Computed values

Q: What does r²SCAN give for V2CoB3 (Cmcm)?
A: The volume is 9 Å³ per atom.

Q: What does r2SCANh give for Ca6La6ScAl12Hf6SbO48 (R-3, #148)?
A: The net spin moment is 0.0 μB per atom.